Q: What does rMS-RPBEl give for MgPdGa(100) (I4mm, no. 107) (film thickness 8.1 Å)?
A: The work function φ is 3.7 eV.

Task: estimate the PET-MAD-S 1.6 (machine-learned potential) result for Sc2PtSn (P2_1/m, no. 11).
Answer: bulk modulus B 90 GPa

Task: estimate the HSE12 result for Ta4Ru5Zn(110) (P4/mmm, no. 123) (film thickness 4.5 Å) (remark: doubtful: it includes the strain energy of another functional's geometry).
Answer: surface formation energy 2.4 J m-2

Task: estimate the LDA result for the (100) surface of Al5P3Sb2 (Imm2) (4.1 Å film) (remark: doubtful: it includes the strain energy of another functional's geometry).
Answer: surface formation energy 0.7 J m-2

Task: estimate the LDA result for MgIn2 (P-62m, no. 189) (remark: doubtful: it includes the strain energy of another functional's geometry).
Answer: formation enthalpy -0.1 eV per atom

Q: What does r²SCAN give for MgZrPd2 (Fm-3m)?
A: The average DOS within approximately ±0.2 eV of the Fermi level is 0.609 states/eV per atom and the mean Fermi velocity ⟨v_F⟩ is 5.462 10⁵ m/s.

Task: estimate the rev-vdW-DF2 result for a V_Zn× center in BaZn2AlGe (I4mm, no. 107) (relative to the pure elements, supercell of 25 atoms) (remark: doubtful: it includes the strain energy of another functional's geometry).
Answer: formation enthalpy 1.1 eV

Task: estimate the r2SCAN+SOC result for a P_C center in TiNb2C2 (C2/c, no. 15) (sublattice concentration 1/12) (remark: doubtful: it includes the strain energy of another functional's geometry).
Answer: substitution energy 1.2 eV